Computed values

[r2SCAN meta-GGA] Hf [P63/mmc], Ta on Hf's site: magnetic moment of Ta = 0 μB, relaxation volume = -4.6 Å³, shortest Ta-Hf distance = 3.09 Å